Calculated properties

At the GGA-PBEsol level, the Co-Ni-Cu compound CoNiCu (No. 107) shows a density of states within about 0.2 eV of the Fermi level of 0.920 states/eV per atom, a mean Fermi velocity of 3.103 10⁵ m/s, a spin polarisation near the Fermi level of -64.64 % and a largest spin moment on one atom of 1.731 μB.

At the GGA-PBEsol level, CaCu5-type YCu5 (P6/mmm) (-1% biaxial strain in the (0001) plane) (remark: doubtful: the average over energy may be far from the value at the Fermi level itself, and can even change the other way) shows a density of states within about 0.2 eV of the Fermi level of 0.534 states/eV per atom.

At the GGA-PBEsol level, the Li-Au-Sn compound LiAuSn₂ (No. 164) (-1.5% strain along [0001], no Poisson relaxation) shows a density of states within about 0.2 eV of the Fermi level of 0.350 states/eV per atom, a mean Fermi velocity of 9.967 10⁵ m/s and a uniaxial stress, positive in tension of -1.045 GPa.

According to r²SCAN, Ba3Ca3InBiO2 (P-4m2) (remark: doubtful) has a density of states within about 0.2 eV of the Fermi level of 0.153 states/eV per atom.

According to GGA-PBEsol, B2 RuSc (No. 221) has a density of states within about 0.2 eV of the Fermi level of 0.902 states/eV per atom, a mean Fermi velocity of 5.301 10⁵ m/s and a melting point of 1878 K. As measured, RuSc (Pm-3m) has a melting point of 2473 K (B2).

At the GGA-PBE level, the Rh-Cu-Al compound RhCuAl₄ (No. 97) (uniaxial strain ε = -1% along [110]) shows a density of states within about 0.2 eV of the Fermi level of 0.399 states/eV per atom, an energy relative to the unstrained cell of 0.572 meV/atom and a uniaxial stress, positive in tension of -1.288 GPa.

At the TPSS level, Sr₂TiZnO₆ (strontium titanium zinc oxide) (No. 123) shows a density of states within about 0.2 eV of the Fermi level of 0.685 states/eV per atom.

According to GGA-PBEsol, Ti3Se4 (C2/m) has a density of states within about 0.2 eV of the Fermi level of 0.839 states/eV per atom and a largest spin moment on one atom of 0.001 μB.

At the GGA-PBE level, WSiC₂ (No. 156) shows a density of states within about 0.2 eV of the Fermi level of 0.273 states/eV per atom and a mean Fermi velocity of 4.541 10⁵ m/s.

At the GGA-PBE level, CoCu (P2/m) shows a density of states within about 0.2 eV of the Fermi level of 0.916 states/eV per atom, a spin polarisation near the Fermi level of -63.33 % and a largest spin moment on one atom of 1.675 μB.

According to r²SCAN, the Co-Fe compound CoFe (No. 166) has a density of states within about 0.2 eV of the Fermi level of 0.732 states/eV per atom, a mean Fermi velocity of 3.650 10⁵ m/s, a spin polarisation near the Fermi level of -66.70 % and a largest spin moment on one atom of 2.714 μB. In the lab, CoFe (Pm-3m) shows an ordered moment of 2.9 μB (for Fe).

According to RPBE, the Y-Al compound YAl₂ (No. 227) has a density of states within about 0.2 eV of the Fermi level of 0.583 states/eV per atom.

At the GGA-PBE level, NbZrO4 (P4/mmm) shows a density of states within about 0.2 eV of the Fermi level of 0.755 states/eV per atom.

At the GGA-PBE level, a nanosheet of VSe₂ (vanadium selenide) shows a density of states within about 0.2 eV of the Fermi level of 0.477 states/eV per atom, a spin polarisation near the Fermi level of -9.93 %, a mean in-plane Young's modulus of the sheet of 65.78 N/m and a largest spin moment on one atom of 0.726 μB.

According to GGA-PBE, Ti₂IrPdSi₄ (titanium iridium palladium silicide) (No. 6) (uniaxial strain ε = +1.5% along [010]) has a density of states within about 0.2 eV of the Fermi level of 0.556 states/eV per atom, an energy relative to the unstrained cell of 1.039 meV/atom and a uniaxial stress, positive in tension of 1.603 GPa.

At the r²SCAN level, the Ni-Co-Pd compound NiCo₅Pd₂ (No. 156) shows a density of states within about 0.2 eV of the Fermi level of 0.781 states/eV per atom, a spin polarisation near the Fermi level of -61.65 % and a largest spin moment on one atom of 2.022 μB.

At the DFT-LDA level, WFeS₃Se (No. 156) shows a density of states within about 0.2 eV of the Fermi level of 0.527 states/eV per atom, a spin polarisation near the Fermi level of -42.01 % and a largest spin moment on one atom of 1.456 μB.

At the r²SCAN level, the Cu-Zr compound CuZr (No. 8) (uniaxial strain ε = +1.6% along [100]) shows a density of states within about 0.2 eV of the Fermi level of 0.894 states/eV per atom.

At the rev-vdW-DF2 level, B₂NSb (No. 12) (remark: doubtful: the cells may differ in a second way, such as a distortion that only some of them made, so their differences needn't come from the stated change) shows a density of states within about 0.2 eV of the Fermi level of 0.079 states/eV per atom.

At the DFT-LDA level, VSnS4 (Cmmm) (at 2 GPa) shows a density of states within about 0.2 eV of the Fermi level of 0.470 states/eV per atom, a spin polarisation near the Fermi level of 51.41 % and a largest spin moment on one atom of 0.857 μB.

According to GGA-PBEsol, Hg₂AsCl (No. 156) has a density of states within about 0.2 eV of the Fermi level of 0.172 states/eV per atom.

At the r²SCAN level, B2 RhY (remark: doubtful) shows a density of states within about 0.2 eV of the Fermi level of 0.533 states/eV per atom and a mean Fermi velocity of 5.193 10⁵ m/s.

At the DFT-LDA level, NiB (nickel boride) (No. 63) (uniaxial strain ε = -0.75% along [001]) shows a density of states within about 0.2 eV of the Fermi level of 0.271 states/eV per atom, a mean Fermi velocity of 4.874 10⁵ m/s, an energy relative to the unstrained cell of 0.433 meV/atom and a uniaxial stress, positive in tension of -2.171 GPa.

At the GGA-PBE level, the Li-Mg compound LiMg₂ (No. 194) (uniaxial strain ε = -2% along [0001]) (remark: doubtful) shows a density of states within about 0.2 eV of the Fermi level of 0.383 states/eV per atom.

At the WC level, RuSi₂ (ruthenium silicide) (No. 225) shows a density of states within about 0.2 eV of the Fermi level of 0.750 states/eV per atom and a mean Fermi velocity of 5.542 10⁵ m/s.

At the TPSS level, TaTi3Si4 (Pmmm) shows a density of states within about 0.2 eV of the Fermi level of 0.560 states/eV per atom.

According to GGA-PBE, InGeSbTe₄ (No. 119) (under an applied pressure of 8 GPa) has a density of states within about 0.2 eV of the Fermi level of 0.338 states/eV per atom.

At the GGA-PBE level, CrWN₂ (chromium tungsten nitride) (No. 44) shows a density of states within about 0.2 eV of the Fermi level of 0.561 states/eV per atom, a mean Fermi velocity of 2.568 10⁵ m/s, a spin polarisation near the Fermi level of 44.16 % and a largest spin moment on one atom of 1.430 μB.

At the WC level, LuYNi₄Si₄ (lutetium yttrium nickel silicide) (No. 12) (biaxial ε_∥ = -0.75%, (001) plane) shows a density of states within about 0.2 eV of the Fermi level of 0.594 states/eV per atom.

According to GGA-PBEsol, the Hf-Zr compound Hf₃Zr (No. 25) (+2.4% biaxial strain in (010), no Poisson relaxation) has a density of states within about 0.2 eV of the Fermi level of 0.835 states/eV per atom, a mean Fermi velocity of 3.372 10⁵ m/s, an energy relative to the unstrained cell of 18.86 meV/atom and a mean in-plane stress, positive in tension of 5.525 GPa.

At the PW91 level, AgLiO (P4/mmm) (at 2.5 GPa) (remark: doubtful) shows a density of states within about 0.2 eV of the Fermi level of 0.144 states/eV per atom.

At the DFT-LDA level, the Fe-Ni compound FeNi₂ (No. 227) shows a density of states within about 0.2 eV of the Fermi level of 1.323 states/eV per atom, a spin polarisation near the Fermi level of -60.60 %, a largest spin moment on one atom of 2.683 μB and an energy relative to the Cmmm structure of 208.1 meV/atom.